First-principles data

- tetragonal Cs2CdSnO4 [I-4, No. 82]: r²SCAN ΔE_f -1.58 eV per atom
- ε-Tm2S3: r²SCAN ΔE_f -2.39 eV per atom
- HfBePb [Cmcm]: r²SCAN+rVV10 ΔE_f -0.11 eV per atom
- tetragonal Zr2VAs2 [I4/mmm, No. 139]: r²SCAN+rVV10 ΔE_f -1.10 eV per atom
- tetragonal LaCu2Si2 [I4/mmm, No. 139]: r²SCAN ΔE_f -0.61 eV per atom
- cubic Pt2BeZn [Fm-3m, No. 225]: PBE ΔE_f -0.53 eV per atom
- orthorhombic Li4IrRe3O8F16 [Pmm2, No. 25]: r²SCAN+rVV10 ΔE_f -2.27 eV per atom
- monoclinic La2GdYO6 [Pm, No. 6]: r²SCAN ΔE_f -3.71 eV per atom